Crystal  Space group  Theory  Enthalpy of formation [eV per atom]
Sr4PtO6  R-3c  PBEsol  -2.35
tetragonal Ca2Lu3GaSi2O12  I41/acd, tetragonal  r²SCAN  -3.35
orthorhombic KCdAs  Pnma, orthorhombic  r²SCAN+rVV10  -0.54
Hf  P4132  r²SCAN  0.15
tetragonal Ni5PtZn2  P-4m2, tetragonal  r²SCAN  -0.18
Hf5C4N  Immm  r²SCAN  -1.30
orthorhombic CoNiSi  Pnma, orthorhombic  r²SCAN  -0.41
orthorhombic GdMgBO4  Pnma, orthorhombic  r²SCAN  -3.14